Computed values

| formula | symmetry | system | theory | remark | result |
|---|---|---|---|---|---|
| Al2CuO4 | I41/amd | substitutional selenium on the copper site (Se_Cu), sublattice concentration 1/4 | HSE06 | - | density of states within about 0.4 eV of the Fermi energy 0.118 states/eV per atom; spin polarization P close to the Fermi level -82.87 %; net spin magnetisation per cell 1.009 μ_B; largest single-site spin moment (m_max) 0.380 μ_B |
| Al2ZnY3 | P4/mmm | substitutional gallium on the aluminum site (Ga_Al), sublattice concentration 1/8 | LDA | - | density of states within about 0.4 eV of the Fermi energy 0.627 states/eV per atom |
| Zr2B | C2/m | - | r²SCAN | - | density of states within about 0.4 eV of the Fermi energy 0.682 states/eV per atom; polycrystalline shear modulus in the Voigt-Reuss-Hill approximation 75.53 GPa; aggregate Young's modulus Y (VRH) 189.2 GPa; Voigt-Reuss-Hill Poisson ratio ν_VRH 0.253; longitudinal sound velocity vl (polycrystalline) 6.013 km/s; speed of sound (shear waves, polycrystal) 3.459 km/s |
| BaLaAl2Ge2 | P-3m1 | Ni substituting for Al, 1 in 8 | vdW-DF-cx | - | density of states within about 0.4 eV of the Fermi energy 0.479 states/eV per atom |
| Pt3CoSc2Si4 | P-4m2 | substitutional arsenic on the silicon site (As_Si) (site 3 of 3), sublattice concentration 1/16 | HSE06 | - | density of states within about 0.4 eV of the Fermi energy 0.319 states/eV per atom |
| Cu8Rh | I4/mmm | substitutional lithium on the copper site (Li_Cu) (next to 10 Cu and 2 Rh), sublattice concentration 1/24 | r²SCAN | - | density of states within about 0.4 eV of the Fermi energy 0.422 states/eV per atom |
| Al2ZnCu4Sc | P4/mmm | neutral copper on the scandium site (Cu_Sc), 32-site supercell | GGA-PBEsol | - | density of states within about 0.4 eV of the Fermi energy 0.357 states/eV per atom |
| NiPd3Se4 | P42/m | - | r²SCAN | doubtful: the average over energy may be far from the value at the Fermi level itself, and can even change the other way | density of states within about 0.4 eV of the Fermi energy 0.542 states/eV per atom |